r²SCAN gives an O atom (bonded to 1 In, 1 Ga and 1 Zn; 2.66 Å from the defect) at interstitial H (charge -1; as a hydroxyl; nearest metals Zn at 2.4 Å, Ga at 2.9 Å, In at 2.9 Å, In at 2.9 Å and In at 3.0 Å) in amorphous phase of In-Ga-Zn-O with 2:1:1 cation stoichiometry (remark: not checked against measurements; a learned potential made the glass; it may ionize in a larger cell; metals trap two of the electrons, and in HSE06 such forms are almost never as stable as charge +1; without the cell's charged background, about 0.2 eV higher per unit of positive charge; with the core hole its sign may differ) an O 1s binding energy shift in the initial-state approximation, relative to the O mean in the pristine film of -0.46 eV and an initial-state O 1s core-level binding energy shift relative to the same atom in the defect-free structure of -0.51 eV.
r²SCAN predicts that an O atom (bonded to 2 In and 2 Zn; 3.11 Å from the defect) at interstitial H (charge +1; as a hydroxyl; nearest metals Zn at 2.4 Å, Zn at 2.5 Å, In at 2.6 Å, Ga at 2.6 Å and In at 2.7 Å) in amorphous phase of In-Ga-Zn-O with 1:3:2 cation stoichiometry (remark: not checked against measurements; a learned potential made the glass; without the cell's charged background, about 0.2 eV higher per unit of positive charge; with the core hole its sign may differ) has an O 1s binding energy shift in the initial-state approximation, relative to the O mean in the pristine film of 0.20 eV and an initial-state O 1s core-level binding energy shift relative to the same atom in the defect-free structure of 0.06 eV.